alpha-cristobalite SiO2 (101) surface carrying 4.9 × 10¹⁴ OCH3/cm², band of the O-C stretch of CH3 bonded to O (mixed with the Si-O stretch of O bonded to C and Si; 8 modes per cell), 1.6 nm² cell by DFT (PBEsol) (remark: such values missed their lab check in r2SCAN+rVV10) → harmonic wavenumber (intensity-weighted mean) 1121 cm-1